Simulation summary

Compound, Symmetry, Theory, Cell volume per atom [Å3/atom]
BaB2SiS6, P1, r2SCAN, 19.4